First-principles data

CuPdF₄ [P2₁/c] was studied in DFT (r2SCAN), where its Pugh's ductility index (B/G) equals 2.82, its v_l equals 3.50 km s⁻¹, its transverse sound velocity equals 1.72 km s⁻¹, its average acoustic velocity equals 1.93 km s⁻¹, its Debye temperature equals 244 K and its glass limit of κ_lat equals 0.70 W/m·K.

La₃Zn₄In₄ [Immm] was studied in DFT (r2SCAN), where its maximum ρλ over the transport axes equals 31.4 ×10⁻¹⁶ Ω m² and its spin polarization of the current equals 2 %.

Within DFT (r2SCAN), Ta3V3Sn2 [R32] is found to have a largest local spin moment inside an integration sphere of 0.86 Bohr magnetons.

La₃Pd₄Si₂ [C2/m] was studied in DFT (r2SCAN), where its ε_2^inter(3 eV) equals 11 and its ε_2^inter(5 eV) equals 7.8.